1. monoclinic HfO2 in P21/c, Mn on Hf's site, net spin 4 μB at charge -1 and 5 μB at charge -2: r²SCAN (remark: the host also self-traps holes; from an extrapolated curve; such barriers missed their lab check, and real ones can be far lower) classical hole capture barrier at charge -2 from the configuration coordinate diagram 0.62 eV